Computed values

Task: estimate the G0W0@r2SCAN + r2SCAN relaxation energies result for a W interstitial defect (W(i)) in rhombohedral yttrium oxyfluoride (remark: a lower state may be missing; spin-orbit coupling matters here, and is left out; less sure for a partly filled d or f shell; the host's gap may be too narrow; not converged with the cell's size; not checked against measurements).
Answer: (2+/+) level relative to the valence band maximum 4.83 eV and (+/0) level relative to the valence band maximum 5.93 eV

Task: estimate the ωB97M-V//PBE0-D3(BJ) result for the gas-phase reaction TiEt4 + HF → TiEt3F + C2H6 (remark: not checked against measurements).
Answer: heat of reaction at 298 K (ΔH, negative if exothermic) -236.9 kJ mol⁻¹, ΔG (298 K, 1 bar) -235 kJ mol⁻¹, ΔG (500 K, 1 bar) -234 kJ mol⁻¹ and ΔG (700 K, 1 bar) -232 kJ mol⁻¹

Q: What does RPBE on r2SCAN geometries give for vacancy-mediated Au diffusion in titanium disilicide (Fddd) (on Si's site, paired with a vacancy of Si, axes a < b < c, rich limits set by the pure elements or spontaneous vacancies, ignoring other compounds) (remark: the same calculation in r2SCAN missed its lab check; diffusion in real samples may be far faster)?
A: The activation energy of diffusion with equilibrium vacancies, Ti-rich is 1.97 eV and the activation energy of diffusion with equilibrium vacancies, Si-rich is 2.74 eV.

Task: estimate the r²SCAN result for interstitial Ti in Al2Ti (Cmmm) (with the a axis shorter than b) (remark: not checked against measurements; a lower path may exist; uses lower magnetic states in which it wasn't relaxed).
Answer: a-axis migration volume -0.9 Å³, harmonic transition state theory (hTST) attempt frequency for jumps along a 21 THz and absolute value of the saddle-point imaginary phonon frequency for diffusion along a 2.8 THz

Task: estimate the harmonic transition-state theory on rev-vdW-DF2 result for the dissociation of adsorbed CHOH into adsorbed CH and OH on Si-terminated ZrSi2(021) (lattice parameters c < a < b) (remark: this method missed its lab check on barriers).
Answer: log₁₀ of the forward rate constant k_f (s⁻¹) at 200 °C 5.0, log₁₀ of the forward rate constant k_f (s⁻¹) at 300 °C 6.4, log₁₀ of the forward rate constant k_f (s⁻¹) at 400 °C 7.5 and lg(k_rev/s⁻¹) at 300 °C, site-normalised, unit coverages -12.0

Task: estimate the r2SCAN on HSE06 geometries result for a substitutional F impurity at the O site (F(O)) in rutile (titanium dioxide) (charge 0, spin 1/2, about Cs symmetry, nucleus: O with 3 Ti at 1.90 to 2.04 Å, 2.04 Å from the atom with the most spin) (remark: the sign means little, as η is near 1).
Answer: quadrupolar coupling constant χ of oxygen-17 1.33 MHz

Task: estimate the r2SCAN+rVV10 result for h-BN-like Al0.75Sc0.25N with 8.33% B substitution on the cation sublattice, layers constrained to be planar (clamped to the wurtzite phase's (0001) plane at +1% biaxial strain, one quasi-random Al32Sc12B4N48 cell) (remark: not checked against measurements).
Answer: a 3.238 Å and lattice parameter c 4.502 Å

Task: estimate the RPBE ΔSCF on r2SCAN+rVV10 geometries result for a C atom (bonded to 3 H and Si; C-Si 1.89 Å; one of 2 alike) of intact adsorbed SiMe3(NHSiMe3) on O-precovered Ru(0001) (0.25 ML, hcp sites, 2×2) (coverage 0.99 per nm²) (remark: not checked against measurements).
Answer: core-level C 1s binding-energy shift (relative to C bonded to 3 H and Si in gaseous SiMe3(NHSiMe3), after adding the adsorbate-free surface's work function) -1.03 eV

Q: What does r2SCAN+rVV10 give for the reaction Hf(OtBu)4 → C16H35HfO4* + H* (by C-H scission; Hf(OtBu)4 = tetrakis(tert-butoxo)hafnium) on clean (110) surface of tungsten (1.48 nm² cell) (remark: not checked against measurements)?
A: The reaction energy from the separated reactants to the adsorbed products is -4.15 eV.

Q: What does CCSD(T)//ωB97X-D3(BJ) give for the gas-phase dissociation Al(OH2) → Al + H2O (remark: not checked against measurements; a structure keeps a stray imaginary mode; the neutral has a lower form)?
A: The BDE(0 K) is 0.31 eV.

Q: What does RPBE on rescaled r2SCAN geometries give for an isolated 0.24 nm thick (111) slab of silver (Fm-3m) (1 atomic layer) (remark: this method missed its lab check on elements' work functions)?
A: The electron work function is 4.46 eV.

Task: estimate the r2SCAN+rVV10 result for Gd-doped antipolar orthorhombic Pbca Hf0.5Zr0.5O2 with 6.25% Gd on the cation sites and 1.56% charge-compensating O vacancies on the O sites (clamped to the polar phase's (111) plane at +2% biaxial strain, in its own lowest orientation, one quasi-random Hf15Zr15Gd2O63 cell).
Answer: effective coordination number of O 3.4 and average bond distance of O to its bonded neighbors 2.156 Å

Task: estimate the r2SCAN+rVV10 result for the reaction OH(surface) + 1/2 F2(g) → F(surface) + 1/2 O2(g) + 1/2 H2(g) on hydroxylated bixbyite In2O3(111), with 3.4 bridging OH per nm², after replacing 0.6 OH per nm² by F (1.78 nm² cell) (remark: not checked against measurements).
Answer: ΔE_r averaged over coverage from 0 to this value -0.74 eV

Q: What does GGA-PBEsol give for the band of the antisymmetric deformation of CH3 bonded to N (4 modes per cell) at the reacting site before the step O-H* + O-SiMe2(NMe2)* → (O)2SiMe2* + HNMe2 (earlier: SiMe2(NMe2)2 binds at O-H and loses NMe2 as HNMe2) on OH-terminated amorphous SiO2 (4.1 OH nm⁻²) (1.5 nm² cell) (remark: not checked against measurements; one small patch, and a learned potential made the glass; rough, from few k-points)?
A: The I_IR per cell (in-plane, x + y) is 56 km/mol.

Task: estimate the r2SCAN on r2SCAN+rVV10 geometries result for a freestanding HfO2 membrane with (100) faces and 2 cation layers, derived from the antipolar orthorhombic Pbca polymorph (indexed on a 10.0 × 5.2 × 5.0 Å cell, bare) (remark: not checked against measurements).
Answer: γ_surf (mean of both faces) 1.95 J m-2, ΔE vs. bulk monoclinic (P21/c) 1643.7 meV per cation, bulk energy of the parent phase with respect to monoclinic P21/c bulk 44.1 meV per cation and magnitude of the vacuum potential step across the slab 0.00 eV

Task: estimate the transition-state theory on rev-vdW-DF2//r2SCAN+rVV10 result for tricarbonyl(trimethylenemethane)ruthenium adsorbed on a full inhibitor layer of acetic acid (bound by AcOH + OH* → C2H3O2* + H2O; 3.4 per nm²), less one molecule per cell, on amorphous WO3 with 4.1 OH per nm² (a model of tungsten's native oxide) (1.46 nm² cell, gas at 10 Pa) (remark: not checked against measurements; one patch of a glass that a learned potential made; with estimated vibrations).
Answer: log10 θ_eq of the intact molecule at 250 °C, neglecting reactions -8.2